- gaseous SbCl3(SMe2)⁺, doublet, in loosely held pieces, cation of: trichloro(dimethyl sulfide)antimony: ωB97X-D3(BJ) ZPE correction 2.187 eV
- antiparallel bilayer of H-WTe2 in AbA AcA stacking, stacking written from the bottom layer up, anion sites capitalized: optB86b-vdW (remark: not checked against measurements; sensitive to the choice of valence shells) energy difference ΔE with respect to the AbA BaB stacking order 100.08 meV per unit cell, perpendicular distance between facing atomic planes of neighbouring layers 4.142 Å
- rearranged form of amorphous Al2O3 with F, then modified (O replaced by 2 F: 1.8 per nm²), recoil ejection of AlF from the surface, kick along the outward normal to the group AlF as a whole, which has 1 Al-O and 3 Al-F bonds to the surface and whose Al lies 1.46 Å below the highest atom, 1.11 nm² cell at 0 K, one trajectory after a recoil of 13.15 eV, the departing fragment being the kicked atoms with any ligands that hung on them, less any that have broken away: r2SCAN molecular dynamics (remark: a learned potential made the glass) F_max, restoring force on the departing fragment 6.24 eV/Å, upward displacement of the departing fragment at the peak retarding force 1.19 Å
- ZrN [Fm-3m], [1-10] shear on (110) at fixed hydrostatic p = 4 GPa, other σij relaxed, σ and ε taken with respect to the unsheared state at p: r2SCAN (remark: past the first instability in r2SCAN) lowest phonon frequency on a small supercell's q-grid at shear strain γ = 14% (zone-center acoustic modes omitted, negative for an unstable mode) -4.07 THz, lowest phonon frequency on a small supercell's q-grid at shear strain γ = 17.5% (zone-center acoustic modes omitted, negative for an unstable mode) -7.30 THz
- gaseous NbCl4(NEtMe), name: tetrachloro(ethylmethylamido)niobium: ωB97M-V without VV10//ωB97X-D3(BJ) μ 5.18 D
- unsupported (0001) nanosheet of 6 cation layers taken from the wurtzite polymorph of ZnO (P6_3mc), 2×2 supercell, 3 NH2⁻ adsorbed on the positive surface and as many H⁺ on the negative surface per 36 Å² cell: r2SCAN+rVV10 (remark: not checked against measurements; the relaxation didn't fully converge) polar displacement ratio u_mid/u_bulk (mid-film component along u_bulk) 114 %, abs. IP polar displacement, cations vs. anions, film center 0.000 Å, out-of-plane cation displacement relative to the anions at the slab centre (towards the positive face) 0.713 Å
- RuSi [Pm-3m], niobium diffusion via vacancies, substituting for Si, as a complex with a vacant Si site: PBEsol on r2SCAN geometries (remark: not checked against measurements; activation energies built on it missed their lab check) migration barrier in all three dimensions 4.09 eV, E_saddle,max (solute hops) − E_min (solute–vacancy pair) 4.09 eV
- non-crystalline In–Ga–Zn oxide with [In]:[Ga]:[Zn] = 5:1:3, O atom (of those within 4 Å) whose 1s level changes most at an O vacancy (charge +2): HSE06 ΔSCF on r2SCAN geometries (remark: not checked against measurements; a learned potential made the glass; without the cell's charged background, about 0.2 eV higher per unit of positive charge; some sites aren't minima in HSE06; some sites include a lasting rearrangement of the glass) O 1s XPS binding-energy shift from the element's mean in the defect-free film (27-site average) 0.22 eV, O 1s BE shift vs. the defect-free film's O mean (lowest of 27 sites) -0.78 eV, O 1s binding energy minus its mean over O atoms in the defect-free film, highest of 27 sites 1.11 eV, ΔBE(O 1s) vs. the defect-free film's O mean, avg. of the 6 sites bonded to 2 In + 2 Zn 0.46 eV, ΔBE(O 1s) vs. the defect-free film's O mean, avg. of the 5 sites bonded to 3 In + 1 Zn 0.41 eV
- CuAl2 [I4/mcm], dissolved Sb, Δμi ≤ 0 and vacancy E_f ≥ 0 as the only bounds on the rich limits, no limits from other compounds: PBEsol on r2SCAN geometries (remark: the same calculation in r2SCAN missed its lab check; this route is in doubt) Q (V_Al mechanism, equilibrium, Cu-rich, from the most stable site) 1.71 eV, equilibrium activation energy Q for diffusion via Al vacancies in the Al-rich limit, measured from its lowest-energy site 1.98 eV
- acid hydrolysis of the Si-C bond of SiF3-CH2NH2 by H3O⁺ in water (cluster model of an as-deposited or plasma-treated low-k film), with 3 extra explicit water molecules and 1 M etchant, via an associative route: LC-ωPBE-D3(BJ)/SMD//B3LYP-D4 (remark: this method missed its lab check; the change with temperature is unreliable) log10 of the reaction rate per bond in 1/s from the Eyring equation at 80 °C with 1 M etchant -6.1, log10 of the reaction rate per bond in 1/s from the Eyring equation at 160 °C with 1 M etchant -2.7
- amorphous InGaZnO4 generated with a cooling rate of 270 K/ps, O atom (neighbours Zn at 1.93 Å (which has 4 O), Zn at 1.99 Å (5 O), Zn at 2.03 Å (6 O), In at 2.09 Å (5 O)), defect-free, melt-quenched sample 7, broadened by 1 eV, energy scale aligned to the experimental peak of ZnO: LAK with a full core hole on r2SCAN geometries (remark: such values missed their lab check; a learned potential made the glass) oxygen K-edge photoabsorption onset (defined by σ reaching 0.25 Mb) 531.53 eV, center of mass of the O K-edge XAS spectrum between 528 and 548 eV 538.80 eV, photon energy of the 1st of 3 absorption maxima at the oxygen K edge 534.9 eV, O K-edge photoabsorption peak location (no. 2 of 3) 536.8 eV, photon energy at the 3rd of 3 O K-edge absorption maxima 541.2 eV
- RuTi [Pm-3m], antimony diffusion via vacancies, substituting for Ru, as a complex with a vacant Ru site: PBEsol on r2SCAN geometries (remark: not checked against measurements; a structure wasn't relaxed in its final electronic state; an upper bound; activation energies built on it missed their lab check) migration barrier in all three dimensions 4.22 eV, E_saddle,max (solute hops) − E_min (solute–vacancy pair) 1.49 eV